Calculated properties

OH-terminated α-cristobalite SiO2(101) with 4.9 OH nm⁻² as single silanols, reaction O-H* + BH3 → O-BH2* + H2 (first ligand exchange), periodic cell with a 1.63 nm² cross section / transition-state theory on HSE06-D3(BJ)//r2SCAN+rVV10 (remark: r2SCAN+rVV10 missed its lab check on barriers) / log10 of the rate of crossing the barrier in s⁻¹ (from the gas at 1 Torr, per free site, 200 °C): 0.9 / log10 of the rate of crossing the barrier in s⁻¹ (from the gas at 1 Torr, per free site, 300 °C): 0.9 / log10 of the rate of crossing the barrier in s⁻¹ (from the gas at 1 Torr, per free site, 400 °C): 0.9 / log10 of the rate constant of crossing the barrier in s⁻¹ (from the adsorbed state, 100 °C): 0.3 / log10 of the rate constant of crossing the barrier in s⁻¹ (from the adsorbed state, 200 °C): 2.7 / log10 of the rate constant of crossing the barrier in s⁻¹ (from the adsorbed state, 300 °C): 4.3
pristine GaN(11-20), reaction PH3(g) → PH2* + H* (dissociative adsorption; PH2 goes to the Ga atom and H to the N atom) at two bonded surface atoms (bare Ga and bare N), periodic cell with a 1.14 nm² cross section / transition-state theory on RPBE//r2SCAN+rVV10 (remark: r2SCAN+rVV10 missed its lab check on barriers) / log10 of the rate of crossing the barrier in s⁻¹ (from the gas at 1 Torr, per free site, 700 °C): -1.0 / log10 of the rate of crossing the barrier in s⁻¹ (from the gas at 1 Torr, per free site, 900 °C): -0.2 / log10 of the rate of crossing the barrier in s⁻¹ (from the gas at 1 Torr, per free site, 1100 °C): 0.3 / log10 of the rate constant of crossing the barrier in s⁻¹ (from the adsorbed state, 700 °C): 7.9
Cl/Ge(001)-(2×1), reaction GeH4(g) + Cl* → GeH3* + HCl(g) (exchange with a surface group; the two bonds swap partners) at a surface Ge atom, 2.56 nm² slab cell / transition-state theory on RPBE//r2SCAN+rVV10 (remark: not checked against measurements) / log10 of the rate of crossing the barrier in s⁻¹ (from the gas at 1 Torr, per free site, 300 °C): -15.4 / log10 of the rate of crossing the barrier in s⁻¹ (from the gas at 1 Torr, per free site, 400 °C): -12.6 / log10 of the rate of crossing the barrier in s⁻¹ (from the gas at 1 Torr, per free site, 500 °C): -10.5
fluorinated monoclinic ZrO2(-111), with 18.0 F per nm², ligand transfer F* + B(CH3)3 → CH3* + BF(CH3)2, which hands CH3 to a top Zr atom (originally bonded to 5 F and 3 O), 1.33 nm² cell / transition-state theory on r2SCAN+rVV10 (remark: this method missed its lab check on barriers; the starting site has a lower form; the surface is metastable, as it has a lower form) / log10 of the rate of crossing the barrier in s⁻¹ (from the gas at 1 Torr, per free site, 150 °C): -11.8 / log10 of the rate of crossing the barrier in s⁻¹ (from the gas at 1 Torr, per free site, 250 °C): -9.7 / log10 of the rate of crossing the barrier in s⁻¹ (from the gas at 1 Torr, per free site, 350 °C): -8.2 / log10 of the rate constant of crossing the barrier in s⁻¹ (from the adsorbed state, 150 °C): -4.9 / log10 of the rate constant of crossing the barrier in s⁻¹ (from the adsorbed state, 250 °C): -2.0 / log10 of the rate constant of crossing the barrier in s⁻¹ (from the adsorbed state, 350 °C): 0.0
clean InAs(001)(2×4)-β2, reaction GaCl3(g) → GaCl2* + Cl* (dissociative adsorption) at the two atoms of one dimer (bare As and bare As), upper dimer, 2.96 nm² supercell / transition-state theory on rev-vdW-DF2//r2SCAN+rVV10 (remark: r2SCAN+rVV10 missed its lab check on barriers; a lower path may exist) / log10 of the rate of crossing the barrier in s⁻¹ (from the gas at 1 Torr, per free site, 400 °C): -0.5 / log10 of the rate of crossing the barrier in s⁻¹ (from the gas at 1 Torr, per free site, 550 °C): 0.0 / log10 of the rate of crossing the barrier in s⁻¹ (from the gas at 1 Torr, per free site, 700 °C): 0.3 / log10 of the rate constant of crossing the barrier in s⁻¹ (from the adsorbed state, 400 °C): 0.5 / log10 of the rate constant of crossing the barrier in s⁻¹ (from the adsorbed state, 550 °C): 2.9 / log10 of the rate constant of crossing the barrier in s⁻¹ (from the adsorbed state, 700 °C): 4.5
(2×1)-reconstructed Si0.5Ge0.5(100) surface with each dimer atom terminated by one hydrogen atom, etch step (*Ge)(*Si)(*SiH)Ge(OH) + H2O(g) → (*Ge)(*Si)Ge(OH)2 + *SiH2 (H2O breaking the Ge-Si dimer bond), Ge site, starting neighbours O 1.81 Å, Si 2.40 Å, Si 2.48 Å, Ge 2.45 Å, the 2.48 Å bond breaks, 1.22 nm² surface cell / transition-state theory on RPBE//r2SCAN+rVV10 (remark: r2SCAN+rVV10 missed its lab check on barriers; one random arrangement of the alloy) / log10 of the rate of crossing the barrier in s⁻¹ (from the gas at 1 Torr, per free site, 25 °C): -21.4 / log10 of the rate of crossing the barrier in s⁻¹ (from the gas at 1 Torr, per free site, 250 °C): -11.2 / log10 of the rate of crossing the barrier in s⁻¹ (from the gas at 1 Torr, per free site, 600 °C): -5.7
clean (10-10) surface of InN, reaction GeH4(g) → GeH3* + H* (dissociative adsorption; GeH3 goes to the N atom and H to the In atom) at two top atoms that face each other across a trough (bare In and bare N), 1.61 nm² slab cell / transition-state theory on r2SCAN+rVV10 (remark: this method missed its lab check on barriers) / log10 of the rate of crossing the barrier in s⁻¹ (from the gas at 1 Torr, per free site, 400 °C): 4.3 / log10 of the rate of crossing the barrier in s⁻¹ (from the gas at 1 Torr, per free site, 550 °C): 4.0 / log10 of the rate of crossing the barrier in s⁻¹ (from the gas at 1 Torr, per free site, 700 °C): 3.8 / log10 of the rate constant of crossing the barrier in s⁻¹ (from the adsorbed state, 400 °C): 10.5 / log10 of the rate constant of crossing the barrier in s⁻¹ (from the adsorbed state, 550 °C): 10.7 / log10 of the rate constant of crossing the barrier in s⁻¹ (from the adsorbed state, 700 °C): 10.8
H/Ge(001)-(2×1), reaction SiHCl3(g) + H* → SiHCl2* + HCl(g) (exchange with a surface group; the molecule's Si atom gives one of its own H atoms to the leaving group, and takes the surface's) at a surface Sn atom next to Ge, 2.56 nm² slab cell / transition-state theory on HSE06-D3(BJ)//r2SCAN+rVV10 (remark: not checked against measurements) / log10 of the rate of crossing the barrier in s⁻¹ (from the gas at 1 Torr, per free site, 300 °C): -9.0 / log10 of the rate of crossing the barrier in s⁻¹ (from the gas at 1 Torr, per free site, 400 °C): -7.3 / log10 of the rate of crossing the barrier in s⁻¹ (from the gas at 1 Torr, per free site, 500 °C): -6.0 / log10 of the rate constant of crossing the barrier in s⁻¹ (from an intermediate, 300 °C): -2.0 / log10 of the rate constant of crossing the barrier in s⁻¹ (from an intermediate, 400 °C): 0.1 / log10 of the rate constant of crossing the barrier in s⁻¹ (from an intermediate, 500 °C): 1.8
clean AlSb(110), reaction AsH3(g) → AsH2* + H* (dissociative adsorption; AsH2 goes to the Al atom and H to the Sb atom) at two bonded surface atoms (bare Al and bare Sb), 1.61 nm² cell / transition-state theory on ωB97M-V//r2SCAN+rVV10 (remark: r2SCAN+rVV10 missed its lab check on barriers; a higher saddle may lie on the way) / log10 of the rate of crossing the barrier in s⁻¹ (from the gas at 1 Torr, per free site, 400 °C): -1.3 / log10 of the rate of crossing the barrier in s⁻¹ (from the gas at 1 Torr, per free site, 550 °C): -0.5 / log10 of the rate of crossing the barrier in s⁻¹ (from the gas at 1 Torr, per free site, 700 °C): 0.1 / log10 of the rate constant of crossing the barrier in s⁻¹ (from the adsorbed state, 400 °C): 3.2 / log10 of the rate constant of crossing the barrier in s⁻¹ (from the adsorbed state, 550 °C): 4.9 / log10 of the rate constant of crossing the barrier in s⁻¹ (from the adsorbed state, 700 °C): 6.1
hydroxylated α-Al2O3(0001) surface (15.3 bridging OH nm⁻²), reaction (O)2Al(OiPr)* + H2O → (O)2Al(OH)* + iPrOH (co-reactant's ligand exchange; following O-H* + AlMe2(OiPr) → O-AlMe(OiPr)* + CH4 and then O-H* + O-AlMe(OiPr)* → (O)2Al(OiPr)* + CH4; the grafted Al is bonded to two O and one OH of the surface), 1.37 nm² slab cell / transition-state theory on HSE06-D3(BJ)//r2SCAN+rVV10 (remark: r2SCAN+rVV10 missed its lab check on barriers; the products lie above the transition state) / log10 of the rate of crossing the barrier in s⁻¹ (from the gas at 1 Torr, per free site, 100 °C): 0.0 / log10 of the rate of crossing the barrier in s⁻¹ (from the gas at 1 Torr, per free site, 200 °C): 0.4 / log10 of the rate of crossing the barrier in s⁻¹ (from the gas at 1 Torr, per free site, 300 °C): 0.6 / log10 of the rate of crossing the barrier in s⁻¹ (from the gas at 1 Torr, per free site, 400 °C): 0.8 / log10 of the rate constant of crossing the barrier in s⁻¹ (from the adsorbed state, 100 °C): 2.1 / log10 of the rate constant of crossing the barrier in s⁻¹ (from the adsorbed state, 200 °C): 4.3
bare β-Si3N4(0001), etch step CF4(g) → CF2 (on 1 N) + 2 F (each on 1 Si), with the surface's Si-N formed (CF4 breaking its C-F bond), 1.50 nm² cell / transition-state theory on r2SCAN+rVV10 (remark: not checked against measurements; the surface is metastable, as it has a lower form) / log10 of the rate of crossing the barrier in s⁻¹ (from the gas at 1 Torr, per free site, 25 °C): 0.5 / log10 of the rate of crossing the barrier in s⁻¹ (from the gas at 1 Torr, per free site, 250 °C): 1.5 / log10 of the rate of crossing the barrier in s⁻¹ (from the gas at 1 Torr, per free site, 600 °C): 2.3 / log10 of the rate constant of crossing the barrier in s⁻¹ (from the adsorbed state, 25 °C): 5.1 / log10 of the rate constant of crossing the barrier in s⁻¹ (from the adsorbed state, 250 °C): 8.7 / log10 of the rate constant of crossing the barrier in s⁻¹ (from the adsorbed state, 600 °C): 10.6
H-terminated Si(111), reaction Ga(CH3)3(g) + H* → Ga(CH3)2* + CH4(g) (exchange with a surface group; the two bonds swap partners) at a surface Si atom, 1.15 nm² slab cell / transition-state theory on ωB97M-V//r2SCAN+rVV10 with a CCSD(T) cluster correction (remark: not checked against measurements) / log10 of the rate of crossing the barrier in s⁻¹ (from the gas at 1 Torr, per free site, 400 °C): -7.7 / log10 of the rate of crossing the barrier in s⁻¹ (from the gas at 1 Torr, per free site, 600 °C): -5.9 / log10 of the rate of crossing the barrier in s⁻¹ (from the gas at 1 Torr, per free site, 800 °C): -4.7 / log10 of the rate of crossing the barrier in s⁻¹ (from the gas at 1 Torr, per free site, 1000 °C): -3.8 / log10 of the rate constant of crossing the barrier in s⁻¹ (from the adsorbed state, 400 °C): 1.4 / log10 of the rate constant of crossing the barrier in s⁻¹ (from the adsorbed state, 600 °C): 3.8
bare anatase TiO2(101), reaction H2O → OH* + H* (dissociative adsorption), 1.16 nm² cell / transition-state theory on HSE06-D3(BJ)//r2SCAN+rVV10 (remark: r2SCAN+rVV10 missed its lab check on barriers) / log10 of the rate of crossing the barrier in s⁻¹ (from the gas at 1 Torr, per free site, 200 °C): 4.3 / log10 of the rate of crossing the barrier in s⁻¹ (from the gas at 1 Torr, per free site, 300 °C): 3.9 / log10 of the rate of crossing the barrier in s⁻¹ (from the gas at 1 Torr, per free site, 400 °C): 3.6 / log10 of the rate constant of crossing the barrier in s⁻¹ (from the adsorbed state, 100 °C): 3.9 / log10 of the rate constant of crossing the barrier in s⁻¹ (from the adsorbed state, 200 °C): 5.6 / log10 of the rate constant of crossing the barrier in s⁻¹ (from the adsorbed state, 300 °C): 6.8
bare (111)B face of GaAs reconstructed with 2×2 periodicity, reaction SiH4(g) → SiH3* + H* (dissociative adsorption) at two atoms of one trimer (bare As and bare As), 1.66 nm² slab cell / transition-state theory on RPBE//r2SCAN+rVV10 (remark: r2SCAN+rVV10 missed its lab check on barriers; a lower path may exist) / log10 of the rate of crossing the barrier in s⁻¹ (from the gas at 1 Torr, per free site, 400 °C): -11.4 / log10 of the rate of crossing the barrier in s⁻¹ (from the gas at 1 Torr, per free site, 550 °C): -8.7 / log10 of the rate of crossing the barrier in s⁻¹ (from the gas at 1 Torr, per free site, 700 °C): -6.8
H-covered 2×2 InP(001) surface, reaction SiH4(g) + H* → SiH3* + H2(g) (exchange with a surface group; the molecule's H atom bonds to the surface group's H atom, and the rest of the molecule stays on the surface) at a surface P atom, one H atom per surface dimer, 1.39 nm² supercell / transition-state theory on RPBE//r2SCAN+rVV10 (remark: not checked against measurements) / log10 of the rate of crossing the barrier in s⁻¹ (from the gas at 1 Torr, per free site, 400 °C): -6.6 / log10 of the rate of crossing the barrier in s⁻¹ (from the gas at 1 Torr, per free site, 550 °C): -4.6 / log10 of the rate of crossing the barrier in s⁻¹ (from the gas at 1 Torr, per free site, 700 °C): -3.2
bare m-WO3(001) surface, etch step CF4(g) → CF3 (on 1 O) + F (on 1 W) (CF4 breaking its C-F bond), lateral cell area of 1.08 nm² / transition-state theory on RPBE//r2SCAN+rVV10 (remark: not checked against measurements; a lower path may exist) / log10 of the rate of crossing the barrier in s⁻¹ (from the gas at 1 Torr, per free site, 25 °C): -52.4 / log10 of the rate of crossing the barrier in s⁻¹ (from the gas at 1 Torr, per free site, 250 °C): -29.1 / log10 of the rate of crossing the barrier in s⁻¹ (from the gas at 1 Torr, per free site, 600 °C): -16.5
AlN(000-1) covered with H, reaction CH3(g) + H* → CH4(g) (abstraction by a radical) at a surface N atom, one top atom in four left bare, the rest capped with H, 1.00 nm² cell / transition-state theory on r2SCAN+rVV10 (remark: this method missed its lab check on barriers) / log10 of the rate of crossing the barrier in s⁻¹ (from the gas at 1 Torr, per free site, 1100 °C): 3.4 / log10 of the rate of crossing the barrier in s⁻¹ (from the gas at 1 Torr, per free site, 1350 °C): 3.7 / log10 of the rate of crossing the barrier in s⁻¹ (from the gas at 1 Torr, per free site, 1600 °C): 3.9